Calculated properties

## Ge6Si3C (I-4m2), nitrogen substituting for carbon, 1 out of 5
r2SCAN meta-GGA results
substitution energy E_sub: -0.3 eV

## zinc indium selenide (ZnIn2Se4) (I4_1/amd), silver substituting for zinc, 1 out of 4
r2SCAN meta-GGA results
substitution energy E_sub: 1.7 eV

## thallium tin trichloride (TlSnCl3) (R-3), gallium substituting for tin, 1 out of 6
r²SCAN+rVV10 results
remark: doubtful: it includes the strain energy of another functional's geometry
substitution energy E_sub: 1.1 eV

## Cu2CdGeS2Te2 (Fmm2), oxygen substituting for sulfur, 1 out of 8
r²SCAN+rVV10 results
remark: doubtful: it includes the strain energy of another functional's geometry
substitution energy E_sub: -0.4 eV

## zinc-blende CdS (F-43m), Ni substituting for Cd, 1 in 16
optB86b-vdW results
remark: doubtful: it includes the strain energy of another functional's geometry
substitution energy E_sub: 1.6 eV

## ScInN2 (Pmc21), Sn substituting for Sc, 1 in 8
r2SCAN meta-GGA results
substitution energy E_sub: 4.6 eV

## Hf6PdAs2 (P31m), zirconium substituting for hafnium (4-fold site), 1 out of 18
PET-OMAD-S (machine-learned potential) results
substitution energy E_sub: -0.1 eV

## CaCo6As4 (P-6m2), rhodium substituting for cobalt (11-fold site), 1 out of 18
r²SCAN+rVV10 results
substitution energy E_sub: -0.7 eV

## NbV2 (P6_3/mmc), titanium substituting for vanadium (6-fold site), 1 out of 24
HSE06 hybrid DFT results
substitution energy E_sub: 0.8 eV

## Sn4Ge2STe5 (P3m1), chlorine substituting for tellurium (site 5 of 5), 1 out of 20
PET-OMAD-S (machine-learned potential) results
substitution energy E_sub: -0.6 eV

## Sc3In2AlN6 (P-3m1), carbon substituting for nitrogen (site 3 of 3), 1 out of 18
MACE-MPA-0+D3(BJ) (machine-learned potential) results
substitution energy E_sub: 3.0 eV

## GeSi4C2 (Cm), arsenic substituting for silicon (site 5 of 8), 1 out of 24
r²SCAN+SOC results
remark: doubtful: it includes the strain energy of another functional's geometry
substitution energy E_sub: 0.1 eV

## TaW3Se6Te2 (P3m1), As substituting for Te (next to 3 Ta), 1 in 6
optB88-vdW results
remark: doubtful: it includes the strain energy of another functional's geometry
substitution energy E_sub: 0.4 eV

## CaAsSe3 (P1), silicon substituting for arsenic (site 1 of 2), 1 out of 6
r2SCAN meta-GGA results
remark: doubtful: it includes the strain energy of another functional's geometry
substitution energy E_sub: 0.3 eV

## Y2Pt3Pd3 (Pmmm), Ag substituting for Pt (site 3 of 3), 1 in 12
r2SCAN meta-GGA results
substitution energy E_sub: 0.7 eV

## Rb2VF4 (I4/mmm), barium substituting for rubidium, 1 out of 8
r²SCAN+rVV10 results
substitution energy E_sub: 0.9 eV